Simulation summary

AMSET without the carriers' screening of phonons (r2SCAN's bands fitted to HSE06's, with spin-orbit coupling) gives LaF₃ in P6₃/mmc a POP share of the total electron scattering rate at 600 K (pure crystal) of 86 %, an n-type power factor anisotropy at 600 K (AMSET, best-axis peak over worst-axis value at the same doping) of 1.9, a peak n-type thermoelectric power factor S²σ at 600 K along the most favorable axis, from AMSET of 0.4 μW/(cm K²), an electrical conductivity σ calculated with AMSET for 10¹⁹ cm⁻³ electron doping at 600 K of 0.00 S/cm and a μn from AMSET at 600 K and 10¹⁹ electrons/cm³ of 0.0 cm2/V·s.
AMSET without the carriers' screening of phonons (r2SCAN's bands fitted to HSE06's, with spin-orbit coupling) predicts that SrBiO₃ in P2₁/c has a POP share of the total electron scattering rate at 600 K (pure crystal) of 99 %, an n-type power factor anisotropy at 600 K (AMSET, best-axis peak over worst-axis value at the same doping) of 1.3, a peak n-type thermoelectric power factor S²σ at 600 K along the most favorable axis, from AMSET of 5.9 μW/(cm K²), an electrical conductivity σ calculated with AMSET for 10¹⁹ cm⁻³ electron doping at 600 K of 33 S/cm and a μn from AMSET at 600 K and 10¹⁹ electrons/cm³ of 21 cm2/V·s.
AMSET without the carriers' screening of phonons (r2SCAN's bands fitted to HSE06's, with spin-orbit coupling) gives CdGeP₂ chalcopyrite (temperature: 600, bands: hse06, carriers: electrons, doping: 19) a POP share of the total electron scattering rate at 600 K (pure crystal) of 89 %, an electron POP scattering rate at 600 K (undoped crystal) of 17.1 per ps, an electrical conductivity σ calculated with AMSET for 10¹⁹ cm⁻³ electron doping at 600 K of 456 S/cm and a thermoelectric power from AMSET for 10¹⁹ electrons/cm³ at 600 K of -167 μV/K.
AMSET without the carriers' screening of phonons (r2SCAN's bands fitted to HSE06's, with spin-orbit coupling) gives wurtzite-stannite Cu2ZnGeS4 in Pmn21 a POP share of the total electron scattering rate at 600 K (pure crystal) of 92 %, an n-type power factor anisotropy at 600 K (AMSET, best-axis peak over worst-axis value at the same doping) of 1.7, a peak n-type thermoelectric power factor S²σ at 600 K along the most favorable axis, from AMSET of 7.4 μW/(cm K²), an electrical conductivity σ calculated with AMSET for 10¹⁹ cm⁻³ electron doping at 600 K of 130 S/cm and a μn from AMSET at 600 K and 10¹⁹ electrons/cm³ of 81 cm2/V·s.
AMSET without the carriers' screening of phonons (r2SCAN's bands fitted to HSE06's, with spin-orbit coupling) predicts that Ga₂TeSe₂ in I4₁md has a POP share of the total electron scattering rate at 600 K (pure crystal) of 97 %, an n-type power factor anisotropy at 600 K (AMSET, best-axis peak over worst-axis value at the same doping) of 1.0, a peak n-type thermoelectric power factor S²σ at 600 K along the most favorable axis, from AMSET of 18.4 μW/(cm K²), an electrical conductivity σ calculated with AMSET for 10¹⁹ cm⁻³ electron doping at 600 K of 46 S/cm and a μn from AMSET at 600 K and 10¹⁹ electrons/cm³ of 29 cm2/V·s.
AMSET without the carriers' screening of phonons (r2SCAN's bands fitted to HSE06's, with spin-orbit coupling) predicts that high-temperature clinoenstatite (MgSiO₃) in C2/c has a POP share of the total electron scattering rate at 600 K (pure crystal) of 98 %, an n-type power factor anisotropy at 600 K (AMSET, best-axis peak over worst-axis value at the same doping) of 1.1, a peak n-type thermoelectric power factor S²σ at 600 K along the most favorable axis, from AMSET of 1.6 μW/(cm K²), an electrical conductivity σ calculated with AMSET for 10¹⁹ cm⁻³ electron doping at 600 K of 21 S/cm and a μn from AMSET at 600 K and 10¹⁹ electrons/cm³ of 13 cm2/V·s.
AMSET without the carriers' screening of phonons (r2SCAN's bands fitted to HSE06's, with spin-orbit coupling) predicts that AgMg2AlS4 in I-42m has a POP share of the total electron scattering rate at 600 K (pure crystal) of 93 %, an n-type power factor anisotropy at 600 K (AMSET, best-axis peak over worst-axis value at the same doping) of 1.0, a peak n-type thermoelectric power factor S²σ at 600 K along the most favorable axis, from AMSET of 3.4 μW/(cm K²), an electrical conductivity σ calculated with AMSET for 10¹⁹ cm⁻³ electron doping at 600 K of 62 S/cm and a μn from AMSET at 600 K and 10¹⁹ electrons/cm³ of 39 cm2/V·s.
AMSET without the carriers' screening of phonons (r2SCAN's bands fitted to HSE06's, with spin-orbit coupling) predicts that ordered AgIn₀.₅Ga₀.₅S₂ in I4̄ has a POP share of the total electron scattering rate at 600 K (pure crystal) of 93 %, an n-type power factor anisotropy at 600 K (AMSET, best-axis peak over worst-axis value at the same doping) of 1.0, a peak n-type thermoelectric power factor S²σ at 600 K along the most favorable axis, from AMSET of 4.3 μW/(cm K²), an electrical conductivity σ calculated with AMSET for 10¹⁹ cm⁻³ electron doping at 600 K of 122 S/cm and a μn from AMSET at 600 K and 10¹⁹ electrons/cm³ of 76 cm2/V·s.